Computed values

## BaIrGe3 in I4mm
DFT-r2SCAN results
clean-limit coherence length (r2SCAN): 2681 nm
intrinsic London penetration depth calculated with r²SCAN: 60 nm
λ⟨ω²⟩ (r2SCAN): 99 meV²
r2SCAN logarithmically averaged phonon energy ħω_log: 13.7 meV

## VNb$_{2}$C$_{2}$ in C2/m, #12
DFT-r2SCAN results
clean-limit coherence length (r2SCAN): 1477 nm
intrinsic London penetration depth calculated with r²SCAN: 60 nm
λ⟨ω²⟩ (r2SCAN): 657 meV²
r2SCAN logarithmically averaged phonon energy ħω_log: 30.1 meV

## Zn$_{3}$RuTm$_{2}$ in R$\bar{3}$m, #166
DFT-r2SCAN results
clean-limit coherence length (r2SCAN): 1773 nm
intrinsic London penetration depth calculated with r²SCAN: 49 nm
λ⟨ω²⟩ (r2SCAN): 80 meV²
r2SCAN logarithmically averaged phonon energy ħω_log: 11.8 meV

## NiHoGe$_{3}$ in Cmmm, #65
DFT-r2SCAN results
clean-limit coherence length (r2SCAN): 1169 nm
intrinsic London penetration depth calculated with r²SCAN: 56 nm
λ⟨ω²⟩ (r2SCAN): 102 meV²
r2SCAN logarithmically averaged phonon energy ħω_log: 12.2 meV

## LaNiGe2 in Cmcm
DFT-r2SCAN results
clean-limit coherence length (r2SCAN): 1784 nm
intrinsic London penetration depth calculated with r²SCAN: 55 nm
λ⟨ω²⟩ (r2SCAN): 115 meV²
r2SCAN logarithmically averaged phonon energy ħω_log: 14.8 meV

## Sc2BiO in P4/nmm
DFT-r2SCAN results
clean-limit coherence length (r2SCAN): 2097 nm
clean-limit London penetration depth: 71 nm
λ⟨ω²⟩ (r2SCAN): 251 meV²
r2SCAN logarithmically averaged phonon energy ħω_log: 18.0 meV

## NiMo$_{3}$B$_{3}$ in Cmcm, #63
DFT-r2SCAN results
clean-limit coherence length (r2SCAN): 2268 nm
intrinsic London penetration depth calculated with r²SCAN: 59 nm
λ⟨ω²⟩ (r2SCAN): 583 meV²
logarithmically averaged phonon energy ħω_log: 32.3 meV

## Ru$_{12}$Sc$_{2}$P$_{7}$ in P$\bar{6}$, #174
DFT-r2SCAN results
clean-limit coherence length (r2SCAN): 193 nm
intrinsic London penetration depth calculated with r²SCAN: 116 nm
λ⟨ω²⟩ (r2SCAN): 366 meV²
logarithmically averaged phonon energy ħω_log: 22.8 meV

## Pt2SnBi in P-6m2
DFT-r2SCAN results
clean-limit coherence length (r2SCAN): 2784 nm
intrinsic London penetration depth calculated with r²SCAN: 38 nm
λ⟨ω²⟩ (r2SCAN): 45 meV²
r2SCAN logarithmically averaged phonon energy ħω_log: 8.2 meV

## Pm$_{3}$CO$_{2}$ in C2/c, #15
DFT-r2SCAN results
clean-limit coherence length (r2SCAN): 2134 nm
intrinsic London penetration depth calculated with r²SCAN: 52 nm
λ⟨ω²⟩ (r2SCAN): 507 meV²
r2SCAN logarithmically averaged phonon energy ħω_log: 29.0 meV

## Er4CdS2 in Cmcm
DFT-r2SCAN results
clean-limit coherence length (r2SCAN): 1702 nm
intrinsic London penetration depth calculated with r²SCAN: 88 nm
λ⟨ω²⟩ (r2SCAN): 102 meV²
logarithmically averaged phonon energy ħω_log: 10.8 meV

## Mo$_{5}$W in Cmmm, #65
DFT-r2SCAN results
clean-limit coherence length (r2SCAN): 2482 nm
intrinsic London penetration depth calculated with r²SCAN: 29 nm
λ⟨ω²⟩ (r2SCAN): 221 meV²
r2SCAN logarithmically averaged phonon energy ħω_log: 22.4 meV

## GaCuEr$_{2}$ in P4/mmm, #123
DFT-r2SCAN results
clean-limit coherence length (r2SCAN): 832 nm
intrinsic London penetration depth calculated with r²SCAN: 57 nm
λ⟨ω²⟩ (r2SCAN): 69 meV²
r2SCAN logarithmically averaged phonon energy ħω_log: 9.7 meV

## DyAuIn2 in I4/mmm
DFT-r2SCAN results
clean-limit coherence length (r2SCAN): 7355 nm
intrinsic London penetration depth calculated with r²SCAN: 46 nm
λ⟨ω²⟩ (r2SCAN): 40 meV²
r2SCAN logarithmically averaged phonon energy ħω_log: 8.3 meV
J$_{d}$ (clean limit): 0.65 MA/cm²

## TiHf$_{5}$C$_{5}$ in C2/m, #12
DFT-r2SCAN results
clean-limit coherence length (r2SCAN): 1691 nm
intrinsic London penetration depth calculated with r²SCAN: 69 nm
λ⟨ω²⟩ (r2SCAN): 841 meV²
logarithmically averaged phonon energy ħω_log: 32.4 meV

## Ga$_{2}$PdY in Cmcm, #63
DFT-r2SCAN results
clean-limit coherence length (r2SCAN): 4894 nm
intrinsic London penetration depth calculated with r²SCAN: 52 nm
λ$_{ep}$⟨(ħω)²⟩: 91.7 meV²
r2SCAN logarithmically averaged phonon energy ħω_log: 13.6 meV

## ThSmN$_{2}$ in R$\bar{3}$m, #166
DFT-r2SCAN results
clean-limit coherence length (r2SCAN): 830 nm
intrinsic London penetration depth calculated with r²SCAN: 46 nm
λ⟨ω²⟩ (r2SCAN): 503 meV²
r2SCAN logarithmically averaged phonon energy ħω_log: 27.5 meV
thermodynamic critical field H$_{c}$ at 0 K: 7 mT

## LuPt5 in Cmmm
DFT-r2SCAN results
clean-limit coherence length (r2SCAN): 481 nm
intrinsic London penetration depth calculated with r²SCAN: 52 nm
λ$_{ep}$⟨(ħω)²⟩: 73.3 meV²
r2SCAN logarithmically averaged phonon energy ħω_log: 11.1 meV

## Al$_{5}$Ag$_{3}$Ba in Cmcm, #63
DFT-r2SCAN results
clean-limit coherence length (r2SCAN): 861 nm
intrinsic London penetration depth calculated with r²SCAN: 60 nm
λ⟨ω²⟩ (r2SCAN): 162 meV²
r2SCAN logarithmically averaged phonon energy ħω_log: 12.8 meV

## Zn$_{4}$ErSr in P6/mmm, #191
DFT-r2SCAN results
clean-limit coherence length (r2SCAN): 3102 nm
intrinsic London penetration depth calculated with r²SCAN: 58 nm
λ$_{ep}$⟨(ħω)²⟩: 65.4 meV²
r2SCAN logarithmically averaged phonon energy ħω_log: 10.6 meV